Simulation summary

The neutral point defect V_{O} (site 1 of 4) in ordered Zr0.5Ti0.5O2 (P21/m) (24-atom supercell, referenced to the pure elements) was studied in MACE-MPA-0 (machine-learned potential), where its ΔE_f equals 6.04 eV.
Within PBE+D3, β′-CuZn is found to have a density of electronic states g(E) within roughly 0.2 eV on either side of the Fermi level of 0.244 states/eV per atom and a mean carrier speed at the Fermi energy of 13.57 10⁵ m/s.
Within optB88-vdW, Ge substituting for Al (next to 9 Al and 5 Ru) in Ru2Al3 (I4/mmm) (1 in 15) is found to have a density of electronic states g(E) within roughly 0.4 eV on either side of the Fermi level of 0.286 states/eV per atom.
Within DFT-PBE, half-Heusler LiZnAs (F-43m) is found to have a bulk modulus B_0 of 54 GPa.
Within WC, a sheet of Nb3SnSe6S2 is found to have a density of electronic states g(E) within roughly 0.4 eV on either side of the Fermi level of 0.499 states/eV per atom.
Within DFT-PBEsol, In2Y3Al3N8 (Pm) (remark: doubtful: it includes the strain energy of another functional's geometry) is found to have a ΔE_f of -1.04 eV per atom.
the TiN (110) surface (film thickness 5.9 Å) was studied in DFT-PBEsol, where its average nearest-neighbour interatomic distance equals 2.000 Å, its height difference between the highest and lowest nuclei in the film equals 4.405 Å and its minimum nearest-neighbour distance equals 1.963 Å.
Within rev-vdW-DF2, the point defect Bi_{Te} (site 2 of 3) in ordered W0.5Mo0.5Se0.5Te1.5 (P-3m1) (1 of 18 replaced) is found to have a ΔE_sub of 1.44 eV.
The point defect Cr_{Co} in FeCoC2O6 (R-3) (1 of 4 replaced) was studied in DFT (LDA), where its net spin magnetic moment per cell equals 27 μ_B and its largest local spin magnetic moment μ_spin equals 3.553 μ_B.
the Zr3C2 (0001) surface (R-3c) (film thickness 5.4 Å) was studied in DFT (LDA), where its density of electronic states g(E) within roughly 0.4 eV on either side of the Fermi level equals 1.006 states/eV per atom.
Within DFT-PBE, the orthorhombic MgSiN2 (100) surface (Pna21) (film thickness 5.3 Å) is found to have an IP of 4.83 eV.
A sheet of HfSn2Se6 (C2/m) (2 ML) was studied in optB88-vdW, where its calculated smallest valence-to-conduction band gap at the same k-point equals 0.779 eV.
Within PW91, the CdAs (010) surface (Pbca) (film thickness 11.7 Å) is found to have an IP of 4.66 eV.
The (11-20) surface of CoNiSbI (P3m1) (5.9 Å film) was studied in DFT-PBEsol, where its average nearest-neighbour interatomic distance equals 2.473 Å, its height difference between the highest and lowest nuclei in the film equals 4.317 Å and its minimum nearest-neighbour distance equals 2.415 Å.
Within DFT-r2SCAN, the ordered Ge0.75Si0.25 (11-20) surface (R3m) (7.9 Å layer with hydrogen surface passivation) is found to have an E_surf with the bulk solid and H2 molecules as reference states of 0.288 J m-2.
Within DFT-PBEsol, ZrWN2 (P-6m2) is found to have a density of electronic states g(E) within roughly 0.4 eV on either side of the Fermi level of 0.377 states/eV per atom.